First-principles data

TlGaSeTe (space group #187) / PBE+D3(BJ) / density: 6.551 g/cm³ / mean distance to the nearest neighbour: 2.653 Å / lattice constant a: 4.121 Å / lattice constant c: 16.57 Å / mean distance from the Tl site to its 4 nearest neighbours: 2.771 Å
TaSi3CGe3 (space group Pmm2) / PBEsol / density: 6.604 g/cm³ / mean distance to the nearest neighbour: 2.223 Å / lattice constant a: 3.339 Å / lattice constant b: 7.847 Å / lattice constant c: 4.752 Å / mean distance from the Ta site to its 4 nearest neighbours: 2.750 Å